| formula | case | functional | remark | result |
|---|---|---|---|---|
| Cu(hfac)2/(CH3)2NNH2 thermal ALD of Cu on Cu(111) | doses: 10 Pa for 2 s then 100 Pa for 10 s, with 5 s purges, hfac: hexafluoroacetylacetonate | a mean-field microkinetic model on r2SCAN+rVV10//rev-vdW-DF2 (worse than guessing on published processes) | this model missed its lab check; the precursor already loosens a ligand as it lands; the model has no sink for the precursor's carbon, so any that stays limits growth; no growth of Cu, with solid C favoured; that may be false, as this functional puts deposition too far uphill | net Cu growth per cycle (200 °C) 0.00 atoms/nm²; net Cu growth per cycle (300 °C) 0.00 atoms/nm²; net Cu growth per cycle (400 °C) 0.00 atoms/nm² |
| thermal ALD of CuAl2 on Al-terminated θ-CuAl2(001) from Cu(hfac)2, then AlH(CH3)2 | doses: 10 Pa for 2 s then 100 Pa for 10 s, with 5 s purges, hfac: hexafluoroacetylacetonate | a mean-field microkinetic model on r2SCAN+rVV10//rev-vdW-DF2 (worse than guessing on published processes) | this model missed its lab check; the precursor already loosens a ligand as it lands; the model has no sink for the precursor's carbon, so any that stays limits growth; saturation is unsure, as dense layers rebuild the surface; the cycles deposit an excess of the co-reactant's metal, with solid C favoured; the co-reactant alone keeps depositing its own metal | net Cu growth per cycle (200 °C) 0.051 atoms/nm² |